First-principles data

Formula & Symmetry & Method & Remark & Result \\
\hline
thulium copper silicide TmCuSi & P63/mmc & r2SCAN & - & states at the Fermi level per eV per atom of its element (Tm 5d) 0.65; states at the Fermi level per eV per atom of its element (Cu 3d) 0.078; states at the Fermi level per eV per atom of its element (Si 3p) 0.16 \\
Na2MnGe2S6 & Cc & r2SCAN shifted to the HSE06 gap & - & refractive index at long wavelengths 2.13; electronic permittivity 4.52; refractive index at 589 nm 2.21; birefringence at long wavelengths 0.046; birefringence at 589 nm 0.057; Abbe number 17 \\
Sc-Zn-Sn compound Sc2Zn2Sn & P4/mbm & r2SCAN & - & electrons per atom (filled shells, Sn 5p) 3.7; band centre from the Fermi level (filled shells, Sn 5p) -3.03 eV \\
Hf-Ir-In compound Hf6IrIn2 & P-62m & r2SCAN & - & interband ε2 (0.5 eV) 51; interband ε2 (0.75 eV) 34; interband ε2 (1 eV) 24; interband ε2 (1.25 eV) 21; interband ε2 (1.5 eV) 19; interband ε2 (2 eV) 17 \\
FeGa2SnO6 & P1 & r2SCAN+U & - & mean Bader charge (Fe) 1.49 e; mean Bader charge (Ga) 1.99 e; mean Bader charge (Sn) 2.54 e; mean Bader charge (O) -1.33 e \\
Rb2Zn3GeP4 & C222 & r2SCAN & - & mean Bader basin volume (Rb) 27.5 Å³; mean Bader basin volume (Zn) 13.7 Å³; mean Bader basin volume (Ge) 15.3 Å³; mean Bader basin volume (P) 29.7 Å³ \\
Ba-Ag-Ga compound BaAg3Ga & Imma & r2SCAN & - & reflectance (450 nm) 52 %; reflectance (550 nm) 62 %; reflectance (633 nm) 60 %; reflectance (650 nm) 59 % \\
Na3Sr(O2)4 & Fmmm & r2SCAN & - & magnetisation 0.22 T; spin polarisation at Fermi level -100 % \\
BaAu2Al2 & I4/mmm & r2SCAN & - & states at the Fermi level per eV per atom of its element (Ba 5d) 0.79; states at the Fermi level per eV per atom of its element (Au 5d) 0.11; states at the Fermi level per eV per atom of its element (Al 3p) 0.74 \\
chalcopyrite AgInS2 & - & r2SCAN & - & mean Bader charge (Ag) 0.43 e; mean Bader charge (In) 1.35 e; mean Bader charge (S) -0.89 e \\
Ti-Ta-Nb compound Ti5Ta2Nb2 & P-1 & r2SCAN & metallic, and in good metals electrons carry most of the heat & bulk over shear modulus 3.89; longitudinal sound speed 4.69 km/s; transverse sound speed 2.05 km/s; mean sound speed 2.32 km/s; Debye temperature 265 K; minimum lattice thermal conductivity 0.72 W/(m K) \\
BaAg2SiTe3Se & P1 & r2SCAN+rVV10 & - & mean Bader basin volume (Ag) 23.3 Å³; mean Bader basin volume (Ba) 28.4 Å³; mean Bader basin volume (Si) 13.5 Å³; mean Bader basin volume (Te) 39.3 Å³; mean Bader basin volume (Se) 33.6 Å³ \\